Calculated properties

Zr2WSi2 (space group P4/mbm), neutral Zr vacancy, 30-atom cell | PBEsol | density of states within about 0.4 eV of the Fermi energy 0.459 states/eV per atom
Au2Cu3InSn6 (space group No. 148) | HSE12s | density of states within about 0.4 eV of the Fermi energy 0.332 states/eV per atom
Pd3Pt2NiGe3 (space group No. 6), Si dopant on a Pt site (4-fold site), 1 out of 8 | r2SCAN | density of states within about 0.4 eV of the Fermi energy 0.269 states/eV per atom
Y8Pt3PSe4 (space group No. 166), neutral vacant Y site (next to 1 P, 2 Pt and 3 Se), supercell of 32 atoms | r²SCAN-L | density of states within about 0.4 eV of the Fermi energy 0.585 states/eV per atom
TiNbW2N4 (space group Pmm2), neutral W vacancy (site 2 of 2), 32-atom cell | r2SCAN | density of states within about 0.4 eV of the Fermi energy 0.236 states/eV per atom
Ba2SrIn (space group P4mm), Cs substituting for Ba (12-fold site), 1 in 16 | BEEF-vdW | density of states within about 0.4 eV of the Fermi energy 1.203 states/eV per atom
Sc2C (space group No. 164), Ge dopant on a C site, Ge doping level: 25% | MN12-SX | density of states within about 0.4 eV of the Fermi energy 0.635 states/eV per atom
Hf2Nb3TiC6 (space group No. 12) | BEEF-vdW | density of states within about 0.4 eV of the Fermi energy 0.315 states/eV per atom
YScAuAg (space group No. 216), neutral Sc-on-Au antisite, supercell of 32 atoms | r2SCAN | density of states within about 0.4 eV of the Fermi energy 0.845 states/eV per atom
L12 Ni3Fe (space group No. 221), Bi dopant on a Ni site, 1 out of 24 | OFR2 | density of states within about 0.4 eV of the Fermi energy 0.867 states/eV per atom | near-E_F spin polarization -61.32 % | maximum local spin moment 2.952 μ_B
Ti2MoRu (space group No. 123), neutral vacant Ru site, supercell of 32 atoms | HSEsol | density of states within about 0.4 eV of the Fermi energy 0.758 states/eV per atom
Y2AuZn (space group No. 123), Cd dopant on an Au site, 1 out of 8 | rev-vdW-DF2 | density of states within about 0.4 eV of the Fermi energy 0.777 states/eV per atom